In dangling bond (backed by two As and one O) with Si in place of the In near the interface of HfO2 on In-terminated InAs(001), 0.2 Å into the InAs from interface 1, the upper cation-terminated (001) face of InAs against HfO2 by HISS (remark: one site in one model; a hybrid's energy for a metal is a doubtful reference; not checked against measurements) => passivation reaction energy (negative if exothermic) exchanging atoms with Si and tetragonal In (Fermi level at mid-gap of InAs) 0.14 eV